## AgCd2InS4 in Pmn21, no. 31
PET-MAD-S 1.6 (machine-learned potential) results
ΔH_f: -0.7 eV atom⁻¹

## ordered Si0.5Sn0.5O2 in P-4m2, no. 115
PBEsol results
ΔH_f: -1.8 eV atom⁻¹